Computed values

formula	symmetry	case	functional	remark	result
2H-AlN	-	yttrium on the aluminum site ($\mathrm{Y_{Al}}$), neutral, defect concentration 1 × 10²⁰ cm⁻³	HSE06 (partly with r2SCAN force constants) + T-matrix and Boltzmann transport	the same calculation in r2SCAN missed its lab check	average rate of phonon scattering by defects at 2 THz 2.6 ns⁻¹; average rate of phonon scattering by defects at 3 THz 50 ns⁻¹; average rate of phonon scattering by defects at 4 THz 480 ns⁻¹; average rate of phonon scattering by defects at 6 THz 100 ns⁻¹; average rate of phonon scattering by defects at 8 THz 93 ns⁻¹; average rate of phonon scattering by defects at 12 THz 70 ns⁻¹
3C-SiC	-	arsenic in an interstitial position ($\mathrm{As_{i}}$), 1 × 10^20 defects per cm^3, each with charge +1 and 2 unpaired electrons, no phonon scattering by free carriers	HSE06 (partly with r2SCAN force constants) + T-matrix and Boltzmann transport	the same calculation in r2SCAN missed its lab check on dopants that give free carriers; the defect's scattering is probably a little low; leaves out scattering by the defect's spin or reorientation; rough, as a distortion around the defect is nearly unstable	average rate of phonon scattering by defects at 2 THz 2.5 ns⁻¹; average rate of phonon scattering by defects at 3 THz 28 ns⁻¹; average rate of phonon scattering by defects at 4 THz 350 ns⁻¹; average rate of phonon scattering by defects at 6 THz 380 ns⁻¹; average rate of phonon scattering by defects at 8 THz 230 ns⁻¹; average rate of phonon scattering by defects at 12 THz 150 ns⁻¹
wurtzite ZnO	-	indium on the zinc site ($\mathrm{In_{Zn}}$), defects of charge +1 at 1 × 10²⁰ cm⁻³, no scattering by free electrons or holes	HSE06 (partly with r2SCAN force constants) + T-matrix and Boltzmann transport	the same calculation in r2SCAN missed its lab check on dopants that give free carriers; the defect's scattering is probably a little low; the longest shear waves are probably too slow	average rate of phonon scattering by defects at 0.5 THz 0.013 ns⁻¹; average rate of phonon scattering by defects at 1 THz 0.25 ns⁻¹
α-Al$_2$O$_3$	R$\bar{3}$c, No. 167	lithium on the aluminum site ($\mathrm{Li_{Al}}$), defects of charge -2 at 1 × 10²⁰ cm⁻³, no scattering by free electrons or holes	PBEsol (partly with r2SCAN force constants) + T-matrix and Boltzmann transport	the same calculation in r2SCAN missed its lab check on dopants that give free carriers; the defect's scattering is probably a little low	average rate of phonon scattering by defects at 2 THz 0.33 ns⁻¹; average rate of phonon scattering by defects at 3 THz 1.5 ns⁻¹; average rate of phonon scattering by defects at 4 THz 4.3 ns⁻¹; average rate of phonon scattering by defects at 6 THz 30 ns⁻¹; average rate of phonon scattering by defects at 8 THz 75 ns⁻¹; average rate of phonon scattering by defects at 12 THz 140 ns⁻¹
wurtzite GaN	P63mc	Al on Ga's site, neutral, 1e20 defects/cm³	r2SCAN + T-matrix and Boltzmann transport	this method missed its lab check	average rate of phonon scattering by defects at 1 THz 0.018 ns⁻¹; average rate of phonon scattering by defects at 1.5 THz 0.091 ns⁻¹; average rate of phonon scattering by defects at 2 THz 0.29 ns⁻¹; average rate of phonon scattering by defects at 3 THz 1.5 ns⁻¹; average rate of phonon scattering by defects at 4 THz 5.5 ns⁻¹; average rate of phonon scattering by defects at 6 THz 41 ns⁻¹
B1 N1	F$\bar{4}$3m, No. 216	hafnium on the boron site ($\mathrm{Hf_{B}}$), defects of charge +1 at 1 × 10²⁰ cm⁻³, no scattering by free electrons or holes	r2SCAN + T-matrix and Boltzmann transport	this method missed its lab check on dopants that give free carriers; the defect's scattering is probably a little low	average rate of phonon scattering by defects at 3 THz 82 ns⁻¹; average rate of phonon scattering by defects at 4 THz 770 ns⁻¹; average rate of phonon scattering by defects at 6 THz 59 ns⁻¹; average rate of phonon scattering by defects at 8 THz 61 ns⁻¹; average rate of phonon scattering by defects at 12 THz 110 ns⁻¹; average rate of phonon scattering by defects at 16 THz 130 ns⁻¹
zinc-blende GaAs	F-43m	vacancy on As's site, charge +1, no free-carrier scattering, 1e20 defects/cm³	HSE06 (partly with r2SCAN force constants) + T-matrix and Boltzmann transport	the same calculation in r2SCAN missed its lab check on dopants that give free carriers; the defect's scattering is probably a little low; a lower structure may have been missed; this charge state may not be the stable one	average rate of phonon scattering by defects at 0.5 THz 0.18 ns⁻¹; average rate of phonon scattering by defects at 1 THz 4.4 ns⁻¹; average rate of phonon scattering by defects at 1.5 THz 86 ns⁻¹; average rate of phonon scattering by defects at 2 THz 86 ns⁻¹; average rate of phonon scattering by defects at 3 THz 90 ns⁻¹; average rate of phonon scattering by defects at 4 THz 100 ns⁻¹
rhombohedral indium gallium zinc oxide (ZnInGaO4)	R3m	boron substituting for zinc, modeled as ordered, q = +1 defects at 1E20/cm³, no phonon scattering by electrons or holes	HSE06 (partly with r2SCAN force constants) + T-matrix and Boltzmann transport	the same calculation in r2SCAN missed its lab check on dopants that give free carriers; the defect's scattering is probably a little low; the real, disordered material conducts heat much less well	average rate of phonon scattering by defects at 0.5 THz 0.053 ns⁻¹; average rate of phonon scattering by defects at 1 THz 1.1 ns⁻¹; average rate of phonon scattering by defects at 1.5 THz 9.6 ns⁻¹; average rate of phonon scattering by defects at 2 THz 110 ns⁻¹; average rate of phonon scattering by defects at 3 THz 76 ns⁻¹; average rate of phonon scattering by defects at 4 THz 99 ns⁻¹
monoclinic HfO$_2$	P2$_1$/c, No. 14	vacancy on Hf's site, defects of charge -4 at 1 × 10²⁰ cm⁻³, no scattering by free electrons or holes	HSE06 (partly with r2SCAN force constants) + T-matrix and Boltzmann transport	the same calculation in r2SCAN missed its lab check on dopants that give free carriers; the defect's scattering is probably a little low; the change in the bonds probably reaches beyond the atoms calculated; the host's anharmonic force constants fit less well than usual; a lower structure may have been missed; this charge state may not be the stable one	average rate of phonon scattering by defects at 1.5 THz 24 ns⁻¹; average rate of phonon scattering by defects at 2 THz 91 ns⁻¹; average rate of phonon scattering by defects at 3 THz 140 ns⁻¹; average rate of phonon scattering by defects at 4 THz 120 ns⁻¹; average rate of phonon scattering by defects at 6 THz 150 ns⁻¹; average rate of phonon scattering by defects at 8 THz 160 ns⁻¹
zinc-blende InP	F-43m	vacancy on P's site, charge +3, no free-carrier scattering, 1e20 defects/cm³	PBEsol (partly with r2SCAN force constants) + T-matrix and Boltzmann transport	the same calculation in r2SCAN missed its lab check on dopants that give free carriers; the defect's scattering is probably a little low; a lower structure may have been missed; this charge state may not be the stable one	average rate of phonon scattering by defects at 0.5 THz 0.56 ns⁻¹; average rate of phonon scattering by defects at 1 THz 17 ns⁻¹; average rate of phonon scattering by defects at 1.5 THz 120 ns⁻¹; average rate of phonon scattering by defects at 2 THz 100 ns⁻¹; average rate of phonon scattering by defects at 3 THz 38 ns⁻¹
diamond-cubic Ge	Fd$\bar{3}$m, No. 227	substitutional palladium atom ($\mathrm{Pd_{Ge}}$), neutral, defect concentration 1 × 10²⁰ cm⁻³	PBEsol (partly with r2SCAN force constants) + T-matrix and Boltzmann transport	the same calculation in r2SCAN missed its lab check; the change in the bonds probably reaches beyond the atoms calculated; rough, as its electronic state depends on the k-points; the host's gap nearly or wholly closes in this functional; rough, as an atom is too loosely held to be harmonic; the force constants are rough	average rate of phonon scattering by defects at 0.5 THz 120 ns⁻¹; average rate of phonon scattering by defects at 1 THz 51 ns⁻¹; average rate of phonon scattering by defects at 1.5 THz 30 ns⁻¹; average rate of phonon scattering by defects at 2 THz 71 ns⁻¹; average rate of phonon scattering by defects at 3 THz 77 ns⁻¹; average rate of phonon scattering by defects at 4 THz 18 ns⁻¹
zinc-blende Ge$_{0.5}$Si$_{0.5}$	F$\bar{4}$3m, No. 216	zinc on the silicon site ($\mathrm{Zn_{Si}}$), ordered structure, -2 charge state, defect concentration 1×10²⁰ cm⁻³, electron-phonon scattering neglected	HSE06 (partly with r2SCAN force constants) + T-matrix and Boltzmann transport	the same calculation in r2SCAN missed its lab check on dopants that give free carriers; the real, disordered material conducts heat much less well	average rate of phonon scattering by defects at 0.5 THz 0.012 ns⁻¹; average rate of phonon scattering by defects at 1 THz 0.22 ns⁻¹; average rate of phonon scattering by defects at 1.5 THz 1.7 ns⁻¹; average rate of phonon scattering by defects at 2 THz 22 ns⁻¹; average rate of phonon scattering by defects at 3 THz 98 ns⁻¹; average rate of phonon scattering by defects at 4 THz 60 ns⁻¹